Simulation summary

Task: estimate the r²SCAN result for the (10-11) surface of Nb3Mo3AlSn (R3).
Answer: surface energy 2.38 J/m^2

Task: estimate the r²SCAN result for a hexagonal LaIr(10-10) slab (#194).
Answer: electron work function 2.06 eV

Task: estimate the r²SCAN+U result for Sr7SnW16O48 (Cm).
Answer: max. atomic moment 0.46 μ_B, saturation magnetic polarisation Js 0.18 T and magnetic energy difference ΔE = E_other − EFM (lowest-energy other order) 4 meV per magnetic atom

Q: What does the study of doping limits (r²SCAN+rVV10, against HSE06's band edges) give for KHg(OCN)3 (Pnma)?
A: The n-type doping limit below the CBM is 2.01 eV.

Task: estimate the r²SCAN+rVV10 result for Ca3As4 (Fdd2).
Answer: formation energy per atom -1.12 eV per atom

Task: estimate the r²SCAN+rVV10 result for a triclinic PtICl(-111) slab (#2).
Answer: surface energy 0.18 J/m^2

Task: estimate the r²SCAN result for trigonal Ta3WC2 (#164).
Answer: bulk modulus B 286 GPa

Q: What does r²SCAN give for the (100) surface of PdAu (Pmma)?
A: The electron work function is 5.29 eV.

Q: What does r²SCAN give for cubic BaSi2 (barium disilicide) (#212)?
A: The shear modulus is 38 GPa and the Young's modulus is 94 GPa.

Task: estimate the r²SCAN result for hexagonal Y3Ni2In3 (#189).
Answer: net magnetization 0.00 μ_B/atom

Task: estimate the r²SCAN+rVV10 result for Li2AuGe (F-43m) (face: (1 1 0)).
Answer: (110) surface energy (lowest-energy termination) 0.91 J/m^2 and (110) work function for the energetically most favorable termination 3.96 eV

Task: estimate the r²SCAN+rVV10 result for tetragonal LiInSiSe4 (#82).
Answer: shear modulus 18 GPa and Young's modulus 45 GPa